Simulation summary

RuCp2 adsorbed on bare Ni(100) (coverage 1.04 per nm², intact) was studied in r²SCAN+rVV10 (remark: partly dissociated, with a bond stretched by over 18%), where its shortest bond from adsorbate Ru to surface Ni equals 2.50 angstrom, its shortest bond from adsorbate C to surface Ni equals 1.97 angstrom, its largest Ru-C bond length change, adsorbed minus free molecule equals 2.593 angstrom, its maximum adsorption-induced C–C bond length change equals 0.044 angstrom and its largest C-H bond length change, adsorbed minus free molecule equals 0.043 angstrom.